Simulation summary

Within DFT-r2SCAN, the (110) face of Zr2RhAu3 (P4/mmm) is found to have a surface energy σ of 1.13 J m-2.

Within DFT-r2SCAN, the (20-1) surface of Sc2CoSi2 (C2/m) is found to have a surface energy σ of 1.33 J m-2.